First-principles data

| Compound | Case | Method | Remark | Y(attacked)–O(leaving) distance [Å] | d(Y–O) between the attacked atom and the O from the molecule [Å] | Interatomic distance between the reacting molecule's O and the migrating H [Å] | r(leaving O···transferred H) [Å] |
|---|---|---|---|---|---|---|---|
| amorphous Y2Si2O7 | reaction Y-O + H2O → Y-OH + H-O of one molecule with one Y-O bond, at one 2.39 Å bond picked for a low transition state, with the attacked Y bonded to 8 O, and the leaving O to 1 Si and 2 Y at angles of 92° and 112° to the bond, in the product | r²SCAN+rVV10 | a learned potential made the glass; other bonds change too; the molecule falls apart with no barrier | 3.22 | 2.28 | 1.43 | 1.04 |